First-principles data

At the r²SCAN+rVV10 level, the (111) surface of BaSnS3 [Pnma] shows a surface energy of 0.60 J/m2.